Computed values

| Crystal | Symmetry | Method | Result |
|---|---|---|---|
| Cs3Bi2Mn2O9 | R32 | r2SCAN+U | formation energy per atom -1.5 eV/atom |
| EuO$_{3}$H$_{5}$Cl | P2$_{1}$ | the learned potential PET-OMATPES, at its own relaxed structure and not DFT's | volume V from ML-potential-only geometry optimization 11.57 Å^3/atom; formation energy after relaxation with a machine-learned potential only -1.493 eV/atom; energy above hull (E$_{hull}$) from relaxation with only a machine learning interatomic potential 43 meV atom⁻¹ |